crystal	space group	system	theory	result
sodium metaborate	R-3c	temperature: 300	Boltzmann equation in PET-MAD, on a structure that the potential relaxed and DFT didn't	mean lattice thermal conductivity κL at room temperature (BTE, machine learning potential) 1.15 W/(m K); largest principal value of the lattice thermal conductivity tensor at room temperature (machine learning interatomic potential, phonon BTE) 1.22 W/(m K); smallest principal value of the MLIP-based BTE lattice thermal conductivity tensor at room temperature 1.00 W/(m K); κL anisotropy (max/min) at room temperature from the phonon BTE with an ML potential 1.22; Tr(κL)/3 of the isotope-pure crystal at room temperature from the phonon Boltzmann equation with an ML interatomic potential 1.18 W/(m K); average phonon linewidth as a percentage of frequency at room temperature from a BTE calculation with a machine learning potential (MLP) 7.50 %
NiFeB2	Amm2	double counting: fixed, bands: r2scan, kelvin: 600	r2SCAN+DMFT at 600 K with a fixed double counting	resistivity change with the assumed scattering rate scaled by 0.1 32 %; paramagnetic DMFT electronic thermal conductivity at 600 K 12.7 W/(m K)
MgCd7Te16	P-1	-	r2SCAN+rVV10	atomic volume 30.6 Å3/atom
AlScTeO6	P321	-	r2SCAN	density 5.08 g/cm^3; energy above the convex hull of competing phases 24 meV/atom; cohesive energy 5.51 eV atom⁻¹